Computed values

Formula, Space group, Case, Theory, Remark, Result, measured
BiInSe3, Pnma, "(010) facet, 6.1 Å thick film", HSE06, -, calculated minimum direct band gap 2.258 eV, -
Cs2Li2CdHgSe4, C222, -, N12, -, K0 22 GPa, -
MoRu2Ni2, I4mm, "Pb substitutional on Mo (Pb_Mo), sublattice concentration 1/5", HSE06, -, electronic density of states near the Fermi level (within about 0.4 eV) 0.824 states/eV per atom, -
Pt2In3Ga, Pn-3m, -, PET-OMat-S (machine-learned potential), -, formation enthalpy -0.47 eV per atom, -
AlBSb2, I-42d, -, LAK, -, directionally averaged hole effective mass (harmonic mean) 0.333 m_e, -
chalcopyrite CdSiAs2, I-42d, "Be substituting for Cd, 1 in 8", r²SCAN, -, calculated largest eigenvalue gap in the neighborhood of the Fermi level 1.247 eV; calculated HOMO-LUMO energy gap ΔEHL 1.247 eV, undoped CdSiAs2 (I-42d): band gap = 1.6 eV
Al11InSb12, Cm, -, PET-OMAD-S (machine-learned potential), doubtful: it relaxed to a cell whose proportions differ from the given one's by over 8%, formation enthalpy 0.04 eV per atom, -
ScTi2Co3, P4/mmm, -, PBEsol, -, magnetic moment per atom 0.00 Bohr magnetons per atom, -